the aqueous cleavage of the W-O bond of WO2(OH)-OWO2OH (a cluster model of WO3) by H3PO4, 1 further explicit water, etchant at 1 mol/L, a path on which the metal first binds the new group
functional: ωB97M-V/C-PCM//B3LYP-D4
remark: this method missed its lab check; the metal has fewer neighbors than in many solids, so may react far more easily than its film; the metal may hold too few waters; ωB97M-V's barriers on metals are below measured ones; forms with a further bridge, which can be much lower, were left out
effective activation Gibbs energy at 25 °C (maximum rise above the lowest preceding minimum, reactants included): 51.3 kJ mol⁻¹
base-10 logarithm of the per-bond Eyring rate in s⁻¹ at 25 °C and an etchant concentration of 1 mol L⁻¹: 3.8

reaction HfI4* + Si* → HfI3* + SiI* on Si-terminated HfSi(210) (axes b < c < a)
functional: rev-vdW-DF2
remark: this method puts whole depositions too far uphill
reaction energy for separately adsorbed reactants and products: 0.39 eV

monoclinic hafnium oxide, carbon at the oxygen position adjacent to lanthanum at the hafnium position, O site in a shell of 4 Hf, mean radius 2.20 Å, charge states 0 and -1 with net moments of 1 μB and 0 μB respectively
functional: HISS
generalized coordinate change ΔQ, charge states 0/-1: 2.82 amu^½ Å
maximum atomic displacement between charge states 0 and -1: 0.14 Å

reaction Mo((CH3)3CN)2(NH3)* → Mo((CH3)3CNH)((CH3)3CN)(NH2)* on Mo/N-terminated β-Mo2N(001)
functional: r2SCAN+rVV10//rev-vdW-DF2
remark: the same calculation in rev-vdW-DF2 missed its lab check; the program warned about an electronic state
intrinsic activation energy of the surface step, from the adsorbed reactant: 0.95 eV

beta-gallium oxide, silicon at the gallium position adjacent to titanium at the gallium position, charge +1, spin 1/2, on the Ga site with 4 O at a mean 1.84 Å and the Ga site with 6 O at a mean 2.00 Å, about Cs symmetry, nucleus: Ga with 4 O at 1.83 to 1.87 Å, 3.46 Å from the atom with the most spin, mean of 2 alike
functional: r2SCAN on HSE06 geometries
remark: rough, as it's sensitive to the k-mesh; the isotropic part lacks core polarization; in a test radical the isotropic part was over 25% off the all-electron value
isotropic hf interaction constant a of ⁶⁹Ga: 1.15 MHz
⁶⁹Ga anisotropic hyperfine parameter b (A∥ = a + 2b): 0.45 MHz

hydroxylated anatase TiO2(001) with 4.7×10¹⁴ cm⁻² terminal OH groups, reaction O-Ti(C5Me5)(OMe)2* + H2O → O-Ti(C5Me5)(OH)(OMe)* + MeOH (co-reactant's ligand exchange; following O-H* + Ti(C5Me5)(OMe)3 → O-Ti(C5Me5)(OMe)2* + MeOH; the grafted Ti is bonded to one O of the surface), lateral cell area of 1.28 nm²
functional: rev-vdW-DF2//r2SCAN+rVV10
remark: r2SCAN+rVV10 missed its lab check on barriers
ΔE‡ (from the adsorbed state): 0.88 eV
apparent barrier referenced to separated reactants: 0.15 eV
reverse barrier from the adsorbed products: 0.21 eV
ΔE‡_overall, largest rise from any state to a subsequent one, desorption step included: 0.88 eV

zinc blende indium phosphide, indium on the phosphorus site, charge +2, spin 1, about C3v symmetry, nucleus: In with 4 In at 2.85 to 3.34 Å, part of the defect and with the most spin
functional: hybrid DFT (HSE06)
remark: the ground state is unsure; the isotropic part lacks core polarization
smallest-magnitude principal value of the ¹¹⁵In hyperfine tensor: -200 MHz
principal ¹¹⁵In hyperfine coupling constant of intermediate magnitude: -200 MHz
¹¹⁵In hyperfine A-tensor eigenvalue with the largest absolute value: -451 MHz

reaction SiH4* → SiH3* + H* on Si-terminated MnP-type RhSi(011) (axes b < a < c) precovered with 4.4 PF3 per nm², lateral cell area: 1.58 nm²
functional: r2SCAN+rVV10//rev-vdW-DF2
remark: not checked against measurements; an adsorbed state may be short-lived; it may split as it lands
reaction energy for separately adsorbed reactants and products: -0.78 eV

the transition state of the gas-phase protolysis ZrCl4 + HBr → ZrBrCl3 + HCl, singlet path
functional: ωB97X-D3(BJ)
abs(ν_imag): 395 cm-1
net charge of the first reactant fragment from Hirshfeld population analysis: -0.02 e

titanium monosilicide (Pnma), brittle cleavage parallel to the (001) crystallographic plane, FeB-type, b < c < a, cut at an interlayer spacing of 1.28 Å, symmetric Ti termination
functional: DFT (r2SCAN)
bonds cut per unit area of the cleavage plane: 33.8 per nm²
constrained (uniaxial-strain) modulus M normal to the plane: 324 GPa

zinc blende gallium phosphide, interstitial aluminum atom, net charge +1 per defect, number density 1 x 10^20/cm^3, scattering by free charge carriers excluded
functional: r2SCAN + T-matrix and Boltzmann transport
remark: this method missed its lab check on dopants that give free carriers; the defect's scattering is probably a little low; may not be converged in the phonon mesh
κ_lat at 300 K with defect-induced IFC changes alone (defect mass set to zero): 32.2 W/(m K)

amorphous phase of GeS2, one CO2 molecule, at one cell's bottleneck, in a ring of 10 Ge and 10 S atoms, centred 2.76 Å from the nearest atom of the undisturbed glass, closest contact O to S 2.96 Å, at the transition state
functional: r2SCAN+rVV10
remark: a learned potential made the glass
7th highest harmonic normal-mode frequency of the gas species with the glass network fixed: 110 cm-1
8th highest harmonic normal-mode frequency of the gas species with the glass network fixed: 60 cm-1

OsAl (Pm-3m)
functional: RPBE on rescaled r2SCAN geometries
remark: not checked against measurements
bulk ballistic G/A along [1-10] (T = 300 K): 1.33 ×10¹⁵ S/m²

an SnS-type monolayer of Pb2SSe (Pb and S above, Pb and Se below), relaxed from a polar start
functional: DFT (PBEsol)
remark: not checked against measurements; it has no polar well
E_v vs. top-surface vacuum level: -4.320 eV

amorphous indium gallium zinc oxide with an atomic ratio of In:Ga:Zn = 1:2:1, O atom (bonded to 2 Ga and 1 Zn; to 2 Ga and 2 Zn without the defect; 2.07 Å from the defect) at an O vacancy (charge +2; the missing O was bonded to 2 Ga and 1 Zn; nearest metals Zn at 2.1 Å, Ga at 2.3 Å, Ga at 2.9 Å, Ga at 3.0 Å and Zn at 3.7 Å)
functional: HSE06 on r2SCAN geometries
remark: such values missed their lab check; a learned potential made the glass
C_Q(¹⁷O): 6.19 MHz

perovskite-phase BaZrO3 with 2 yttrium substituted for zirconium and 1 oxygen vacancy for every 8 formula units, energetically preferred among the configurations studied, mechanically free, space group No. 25 (Pmm2)
functional: r2SCAN+rVV10
remark: not checked against measurements
avg. bond distance for Ba: 2.937 Å
shortest Ba bond length: 2.755 Å
effective number of neighbours coordinating barium: 10.6
largest Ba displacement magnitude u_max from ideal positions: 0.13 Å
avg. bond distance for Zr: 2.106 Å
shortest Zr bond length: 2.076 Å

the reaction CCHCHC(O)CCHCHC* → CCHCHCCO* + CHCHC* on Pt(111)
functional: harmonic transition-state theory on rev-vdW-DF2
remark: this method missed its lab check on barriers
log₁₀ of the forward rate constant k_f (s⁻¹) at 200 °C: 1.4
log₁₀ of the forward rate constant k_f (s⁻¹) at 300 °C: 3.7
log₁₀ of the forward rate constant k_f (s⁻¹) at 400 °C: 5.3
log10 of the reverse rate coefficient in s⁻¹ per surface site at 300 °C, for unit coverages of the reacting species: 0.5

α-cristobalite SiO2(101) with a single-silanol density of 4.9 nm⁻², band of the O-C stretch of CH2 bonded to C and O (mixed with the C-C stretch of CH3 bonded to C; one mode per cell) at the reacting site after the step O-H* + SiMe3(OEt) → O-SiMe2(OEt)* + CH4, A_cell = 1.6 nm²
functional: r2SCAN+rVV10
remark: such values missed their lab check in r2SCAN+rVV10; the product may have lower forms
harmonic wavenumber: 1051 cm-1

near-interfacial nitrogen vacancy in the Si3N4/GaN(1-100) system, site in the amorphous Si3N4 film, 2.5 Å off interface 2, CN = 3 (Si)
functional: DFT (r2SCAN)
remark: one site in one model; shallow levels aren't counted
lowest-energy charge state with the Fermi level at the GaN valence band edge: 3 e
stable charge state for the Fermi level at the GaN conduction band minimum: 1 e

In-vacancy defect close to the Al2O3-on-In0.5Ga0.5As(001) interface (In0.5Ga0.5As termination: As), d = 8.4 Å from interface 2 into In0.5Ga0.5As, bottom As-terminated (001) face of In0.5Ga0.5As facing Al2O3, 4-fold As coordination
functional: TASK
remark: one site in one model; a metastable level in HSE06; the defect moves or rebonds away from this site; not converged with the cell's size; the same calculation in HSE06 missed its lab check
thermodynamic charge transition level ε(+1/0) referenced to the In0.5Ga0.5As valence band maximum: 0.57 eV

Nb diffusion along the Σ7 (321)[-111] symmetric tilt grain boundary in bcc Mo
functional: RPBE
remark: the same calculation in r2SCAN missed its lab check; may depend on the cell's width
change in diffusion activation energy from bulk to boundary (direction of lowest activation energy): -1.04 eV
effective boundary activation energy with segregation, Q_gb + E_seg, minus the bulk activation energy (lowest-Q direction): -1.28 eV

hafnium (P63/mmc), interstitial chlorine atom, in equilibrium with HCl and H2 at 1 bar each, compound phases excluded
functional: PBEsol on rescaled r2SCAN geometries
remark: not checked against measurements
common logarithm of the equilibrium Cl-to-host atom ratio in solid solution at 100 °C: -8.3
common logarithm of the equilibrium Cl-to-host atom ratio in solid solution at 400 °C: -7.0
common logarithm of the equilibrium Cl-to-host atom ratio in solid solution at 800 °C: -6.3

AlN(10-10) with 1 ML OH atop surface Al and 1 ML H atop surface N (one per site), band of the O-H stretch of hydrogen-bonded OH bonded to Al (one mode per cell) at the reacting site after the step O-H* + SiMe3(NMe2) → O-SiMe3* + HNMe2, A_cell = 0.9 nm²
functional: DFT (PBEsol)
remark: the product may have lower forms
⟨d⟩ of the stretching bonds: 0.983 Å

Ge(SiH3)(OH)F–SiH3 + H2O (aqueous Ge–Si cleavage, SiGe cluster model), in neat water with 3 additional explicit waters, associative route
functional: ωB97M-V/SMD//B3LYP-D4
remark: this method missed its lab check
electronic energy of the product complex relative to the isolated reactants: -48.8 kJ mol⁻¹

reaction Si2H6* → 2 SiH3* on Co/Si-terminated CoSi(100) precovered with 2.6 acac per nm², 1.56 nm² cell, acac: acetylacetonate
functional: RPBE//rev-vdW-DF2
remark: the barrier may be too high, as the path starts above the reactants' lowest state; the clean surface's cell may differ in width
TS energy shift, covered minus clean surface, gas-referenced: 1.65 eV

HfO2:Sc (Pca2₁, 6.25% cation-site substitution, 1.56% of O sites vacant for charge balance), epitaxial constraint: polar phase (111), biaxial strain -2%, orientation of lowest energy for this phase, 1 SQS, Hf30Sc2O63
functional: r2SCAN+rVV10
effective number of nearest neighbors of Sc: 6.3
mean bond length of scandium atoms: 2.120 Å
effective number of nearest neighbors of Hf: 6.7
mean bond length of hafnium atoms: 2.114 Å
effective number of nearest neighbors of O: 3.4
mean bond length of oxygen atoms: 2.114 Å

reaction Cu(iPr-amd)* → Cu(CH3CH(CH2)NC(CH3)NCH(CH3)CH3)* + H* on Al-terminated θ-CuAl2(001) precovered with 5.5 C2H5 per nm², 1.83 nm² cell, iPr-amd: N,N'-diisopropylacetamidinate
functional: rev-vdW-DF2
remark: this method missed its lab check on clean surfaces' barriers; the surface itself rearranges; the layer rearranges into a higher form than its reference, and a lower one may exist
TS energy vs. gas-phase reactant: -0.32 eV
TS energy shift, covered minus clean surface, gas-referenced: 2.55 eV

peroxyacetic acid/HF oxidation of the Si-Si bond in the silicon cluster model SiH2F-SiH3, in water, 3 extra waters included explicitly, relative to the preassociated etchant at 1 M, multistep oxidation path
functional: r2SCAN-D4/SMD//B3LYP-D4
remark: this method missed its lab check; in ωB97M-V/SMD it lies below a neighboring minimum, so is no barrier from that side
G(TS1) − G(separated reactants) for Si–O bond formation with H transfer at 25 °C: 22.2 kJ mol⁻¹

fluorinated In2O3(111) surface of the bixbyite phase at a F coverage of 3.4 nm⁻², ligand transfer F* + SOCl2 → Cl* + SOFCl, which hands Cl to a top In atom (originally bonded to 3 O and 3 F), A = 1.78 nm² per surface cell
functional: RPBE//r2SCAN+rVV10
remark: not checked against measurements; the reagent may bind far more strongly at the surface's O
adsorption energy E_ads prior to reaction, with negative values for exothermic adsorption: 0.24 eV

amorphous indium gallium zinc oxide with an atomic ratio of In:Ga:Zn = 2:3:1, Ga atom (neighbours O at 1.88, 1.92 and 1.95 Å; H at 1.51 Å; nearest metal Ga at 3.05 Å; 1.51 Å from the defect) at an O vacancy holding one H (charge -1; as H on metal; the missing O was bonded to 2 In and 2 Ga; nearest metals In at 1.6 Å, In at 2.1 Å, Ga at 2.2 Å, Ga at 2.3 Å and Zn at 3.4 Å)
functional: LAK ΔSCF on r2SCAN geometries
remark: not checked against measurements; a learned potential made the glass; metals trap two of the electrons, and in HSE06 such forms are almost never as stable as charge +1; without the cell's charged background, about 0.2 eV higher per unit of positive charge
Ga 2p core-level shift (CLS) from the mean Ga binding energy in the pristine film: 0.11 eV

Ge atom at the [1-210]-axis symmetric tilt grain boundary on the (10-12) plane of hcp Ru, replacing the least crowded ruthenium atom, one solute atom for every 0.69 nm²
functional: DFT (r2SCAN)
remark: this method missed its lab check
segregation energy from substitutional solution in bulk ruthenium (negative when the solute is bound): 0.00 eV

gallium arsenide (F-43m), interstitial Ni at the core of the 90° Shockley partial dislocation with Ga core atoms, Burgers vector 1/6⟨112⟩, line along ⟨110⟩, glide plane (111), core structure: glide set, with the double-period reconstruction, one defect per 16.0 Å of line
functional: DFT (r2SCAN)
d_NN(Ni), bulk, q = 0: 2.39 Å
Löwdin atomic charge on Ni in the bulk (q = 0): 0.48 e
relaxation volume in the bulk, charge state 0: 7.4 Å3